Simulation summary

non-crystalline In2O3, In atom (neighbours O at 2.13, 2.14, 2.15, 2.17, 2.28 and 2.30 Å; nearest metal In at 3.13 Å), quenched structure 1, no defects / r2SCAN ΔSCF (remark: not checked against measurements; a learned potential made the glass) / XPS chemical shift ΔEb of the In 3d level relative to its mean in the defect-free film: -0.18 eV
amorphous indium zinc oxide with an atomic In:Zn ratio of 1:1, In atom (neighbours O at 2.00, 2.11, 2.20 and 2.23 Å; H at 1.84 Å; nearest metal Zn at 3.17 Å; 1.84 Å from the defect) at an O vacancy holding two H (charge +2; as one H on metal and a hydroxyl; the missing O was bonded to 4 In; nearest metals In at 1.9 Å, In at 2.2 Å, In at 2.3 Å, In at 2.3 Å and Zn at 3.5 Å) / r2SCAN ΔSCF (remark: not checked against measurements; a learned potential made the glass; without the cell's charged background, about 0.2 eV higher per unit of positive charge) / XPS chemical shift ΔEb of the In 3d level relative to its mean in the defect-free film: 0.32 eV